1. HfPd7Sb2 in I4/mmm: r2SCAN N(E_F) 0.31 per eV per atom